Simulation summary

[EAM (force field)] orthorhombic Ni₅Ag₃ (Fmmm, no. 69), -3.6% uniaxial strain along [100]: ΔE vs. the undeformed cell = 5.576 meV atom⁻¹, σ_uniaxial (tensile > 0) = -3.975 GPa
[rev-vdW-DF2] trigonal HfSn₃S₆Se₂ (P3m1, no. 156), -1.5% biaxial strain in the (10-10) plane: ΔE vs. the undeformed cell = 3.006 meV atom⁻¹, direction-averaged in-plane stress σ_ip (positive for tension) = -1.306 GPa
[Stillinger-Weber (force field)] trigonal CdZn₂SeTe₂ (P3m1, no. 156), +1.5% uniaxial strain along [11-20]: ΔE vs. the undeformed cell = 1.142 meV atom⁻¹, σ_uniaxial (tensile > 0) = 0.869 GPa
[PET-OMat-S (machine-learned potential)] tetragonal AgInGa₅ (P4/mmm, no. 123), -2.4% biaxial strain in the (110) plane (remark: doubtful: it relaxed to a cell whose proportions differ from the given one's by over 8%): ΔE vs. the undeformed cell = 2.978 meV atom⁻¹, direction-averaged in-plane stress σ_ip (positive for tension) = -0.756 GPa
[MACE-MPA-0 (machine-learned potential)] tetragonal Ba₂HfO₄ (I4/mmm, no. 139), -1% biaxial strain in the (110) plane: ΔE vs. the undeformed cell = 2.424 meV atom⁻¹, direction-averaged in-plane stress σ_ip (positive for tension) = -2.305 GPa
[PET-OMAD-S (machine-learned potential)] SnGe (Amm2), -1.5% uniaxial strain along [100] (remark: doubtful: it relaxed to a cell whose proportions differ from the given one's by over 8%): ΔE vs. the undeformed cell = 0.083 meV atom⁻¹, σ_uniaxial (tensile > 0) = -0.043 GPa
[DFT-r2SCAN] trigonal Ru₃RhCo₆ (P3m1, no. 156), +4.5% uniaxial strain along [1-100], other dimensions held (remark: doubtful): ΔE vs. the undeformed cell = 27.49 meV atom⁻¹, σ_uniaxial (tensile > 0) = 15.22 GPa
[DFT-PBEsol] Cd4Pd2GaAl (P-6m2), +2.4% biaxial strain in the (0001) plane (remark: doubtful): ΔE vs. the undeformed cell = 12.68 meV atom⁻¹
[PET-OMat-S (machine-learned potential)] Fe3Co2Ni7 (C2), +1% biaxial strain in the (001) plane: ΔE vs. the undeformed cell = 2.686 meV atom⁻¹, direction-averaged in-plane stress σ_ip (positive for tension) = 3.835 GPa
[MACE-MPA-0 (machine-learned potential)] Ta5Al (Cmmm), +2.25% uniaxial strain along [010]: ΔE vs. the undeformed cell = 4.319 meV atom⁻¹, σ_uniaxial (tensile > 0) = 3.486 GPa
[N12] tetragonal NbTe₄ (niobium tetratelluride) (P4/mcc, no. 124), +1.5% biaxial strain in the (100) plane, other dimensions held: ΔE vs. the undeformed cell = 2.821 meV atom⁻¹, direction-averaged in-plane stress σ_ip (positive for tension) = 1.323 GPa
[CHGNet 0.3.0 (machine-learned potential)] Ga4TeSeS2, sheet, +1.5% uniaxial strain along a shortest lattice vector: ΔE vs. the undeformed cell = 0.563 meV atom⁻¹, uniaxial stress (tension positive) = 0.361 N/m